First-principles data

Rb2TeO4 (I4/mmm), neutral H interstitial, 35-atom cell | GGA-PBEsol | theoretical widest gap in the density of states around EF 0.929 eV | theoretical energy separation between the highest filled and lowest empty states 0.000 eV
Ag7Al (Pmmm, orthorhombic), gold dopant on a silver site (site 3 of 4), 1 out of 28 | GGA-PBEsol | density of electronic states g(E) within roughly 0.4 eV on either side of the Fermi level 0.272 states/eV per atom
MgSe4Ta2 (Pnnm, orthorhombic) | r²SCAN | ΔHf -1.0 eV per atom
Au2BrI (Cmme), Zn substituting for Au (6-fold site), 1 in 16 | r²SCAN+rVV10 (remark: doubtful) | ΔE_sub 0.1 eV
CoPd (11-20) (P-6m2, hexagonal), t_film = 6.6 Å | GGA-PBEsol | magnetic moment per atom 1.1 μB per atom
zirconium titanate (ZrTiO4) (P21, monoclinic), (001) slab, t_film = 10.2 Å | r²SCAN | EA 1.2 eV
Se6TiV2, neutral selenium vacancy (next to 2 Ti and 1 V) in a sheet, simulation box of 27 atoms | GGA-PBEsol (remark: doubtful) | WF 5.0 eV
LaBrI2 (P21/m), (001) surface, 15.0 Å film | HSEsol+SOC | theoretical band gap Eg 3.4 eV
BeBr3Cs (R3m, rhombohedral), neutral bromine vacancy, simulation box of 35 atoms | N12 | net spin magnetic moment per cell 1 μB | max. atomic spin moment ms 0.166 μB
Ca2NCl (P63/mmc), (11-20) surface, 3.6 Å film | GGA-PBEsol | ionization potential (IP) 2.7 eV
CoHfMoTi (F-43m, cubic) | GGA-PBEsol (remark: without LO-TO splitting) | highest optical phonon frequency at Γ 241 cm-1
F4SrZn (001) (I41/a, tetragonal), t_film = 8.7 Å | HSE | EA 2.4 eV
MgSn2Pb2Se5 (Cm) | HSE | atomic volume 27 Å³ per atom
BaSn2Te3 (P-1, triclinic) | GGA-PBEsol | theoretical direct gap Eg,dir 0.772 eV
Al7Co (P2/m, monoclinic), copper dopant on an aluminum site (site 2 of 5), 1 out of 28 | r²SCAN | ΔE_sub -0.2 eV
LaY3Te4 (Cmmm), neutral La-on-Y antisite (site 1 of 2), 32-atom cell, from the pure elements | GGA-PBEsol | defect formation energy -0.2 eV
FeMo2Ta3 (P4/mmm, tetragonal) | HISS | theoretical band gap Eg 0.0 eV
AlHf8 (I4/mmm, tetragonal) | TASK | density of electronic states g(E) within roughly 0.2 eV on either side of the Fermi level 0.770 states/eV per atom
Ir3Rh2 (I4/mmm, tetragonal) | TPSS | density of electronic states g(E) within roughly 0.4 eV on either side of the Fermi level 1.116 states/eV per atom
Pt5Se6Te4 (P-3m1), P substituting for Te (site 2 of 2), 1 in 12 | rVV10 | density of electronic states g(E) within roughly 0.4 eV on either side of the Fermi level 0.375 states/eV per atom
As4In5Sb (100) (Imm2, orthorhombic), t_film = 8.7 Å | PET-OMAD-S (machine-learned potential) | γ_surf 0.5 J m-2
Ba2AgSbO6 (I4/m), (100) surface, 8.4 Å film | GGA-PBEsol | ionization potential (IP) 5.6 eV
Fe2Si (P-3m1), Sb substituting for Si, 25% Sb | GGA-PBEsol | density of electronic states g(E) within roughly 0.4 eV on either side of the Fermi level 0.750 states/eV per atom | spin polarization around the Fermi energy 17.45 % | net spin magnetic moment per cell 9.113 μB | max. atomic spin moment ms 2.564 μB
IrPt8 (001) (I4/mmm, tetragonal), t_film = 7.8 Å | LDA | density of electronic states g(E) within roughly 0.2 eV on either side of the Fermi level 1.708 states/eV per atom